Computed values

| Formula | Space group | Theory | Result |
|---|---|---|---|
| Ce2H2TeSe | P-3m1 | DFT (r2SCAN) | nearest neighbours (Ce–H) 2.38 Å; nearest neighbours (Ce–Se) 3.09 Å; nearest neighbours (H–Te) 3.23 Å |
| La2ScRhO6 | P21/c | DFT (r2SCAN) | quadrupole coupling size (Sc) 1.68 MHz; highest NQR line (Sc) 0.346 MHz; field gradient Vzz (Rh) 1.19 ×10²¹ V/m²; field gradient's asymmetry (Rh) 0.77 |
| K4TlCl5 | I4/m | r2SCAN+rVV10 | electron mass (in the ab plane) 46 m_e; electron mass (along c) 0.23 m_e |
| RbAg2BrCl2 | P2_1/m | DFT (r2SCAN) | r2SCAN gap without the coupling 2.35 eV |
| La5Pd2O12 | C2/m | DFT (r2SCAN) | elastic constant (C46) 3.0 GPa |
| RbGdTe2O8 | C2/c | r2SCAN shifted to the HSE06 gap | refractive index at long wavelengths 1.92; electronic permittivity 3.68; refractive index at 589 nm 1.96; birefringence at long wavelengths 0.027; birefringence at 589 nm 0.035; Abbe number 34 |
| Sr3Ca2Cu | Immm | DFT (r2SCAN) | energy of formation 0.0 eV/atom |
| Ta6ReTc | I4/mmm | DFT (r2SCAN) | wavelength (dip in reflectance) 500 nm; reflectance (dip in reflectance) 49 % |
| V4WMo3 | Pmmm | DFT (r2SCAN) | mean Bader charge (V) 0.66 e; mean Bader charge (W) -0.85 e; mean Bader charge (Mo) -0.60 e |
| Zr7Co2Se2 | Imm2 | DFT (r2SCAN) | volume 20 Å³/atom |
| AgAl(SO4)2 | C2/m | DFT (r2SCAN) | hole mass (at 18° from [101]) 3.2 m_e; hole mass (along b) 8.0 m_e; hole mass (at 12° from [10−1]) 11 m_e |
| Gd4TiO4Se4 | C2/m | DFT (r2SCAN) | bulk over shear modulus 1.85; longitudinal sound speed 4.43 km/s; transverse sound speed 2.49 km/s; mean sound speed 2.77 km/s; Debye temperature 305 K; minimum lattice thermal conductivity 0.72 W/(m K) |
| Na3GaNp3S8 | R-3m | DFT (r2SCAN) | spin polarisation of current 100 % |
| Tl2InGaCl6 | R-3 | r2SCAN+rVV10 | mean electron mass 0.53 m_e |
| La2Pt3Zn | Fmmm | DFT (r2SCAN) | energy of formation -1.1 eV/atom |
| TmCu2In | Fm-3m | DFT (r2SCAN) | plasma frequency 5.30 eV; rms Fermi velocity 7.47 ×10⁵ m/s; resistivity times mean free path 13.9 ×10⁻¹⁶ Ω m² |
| La6CuSb2 | P-62m | r2SCAN+rVV10 | electrons per atom (filled shells, La 5d) 2.3; band centre from the Fermi level (filled shells, La 5d) -1.53 eV; electrons per atom (filled shells, La 4f) 0.1; band centre from the Fermi level (filled shells, La 4f) -1.25 eV; electrons per atom (filled shells, Cu 3d) 9.6; band centre from the Fermi level (filled shells, Cu 3d) -3.22 eV |
| La3CuAl3Sn2 | P-62m | DFT (r2SCAN) | mean Bader basin volume (La) 23.9 Å³; mean Bader basin volume (Cu) 21.3 Å³; mean Bader basin volume (Al) 20.8 Å³; mean Bader basin volume (Sn) 34.5 Å³ |
| C6H12CaO14P2 | P-1 | GW (G₀W₀@r2SCAN) | theoretical band gap 6.8 eV |
| Bi3InTe6 | Cmc2_1 | r2SCAN+rVV10 | mean electron mass 0.19 m_e |
| Ca2Ag3Al5 | Ibam | DFT (r2SCAN) | width of hyperbolic range 0.00 eV; mean interband ε2 from 800 to 2500 nm 32 |
| CoNi8Rh4 | C2/m | DFT (r2SCAN) | mean Bader charge (Co) 0.33 e; mean Bader charge (Ni) 0.10 e; mean Bader charge (Rh) -0.29 e |
| Sr2SnSb2 | P4/mbm | r2SCAN+rVV10 | electrons per atom (filled shells, Sn 5s) 1.8; band centre from the Fermi level (filled shells, Sn 5s) -6.80 eV; electrons per atom (filled shells, Sn 5p) 2.9; band centre from the Fermi level (filled shells, Sn 5p) -2.37 eV; electrons per atom (filled shells, Sb 5s) 1.8; band centre from the Fermi level (filled shells, Sb 5s) -9.60 eV |
| BaNbF6 | P-1 | DFT (r2SCAN) | mean electron mass 15.00 m_e |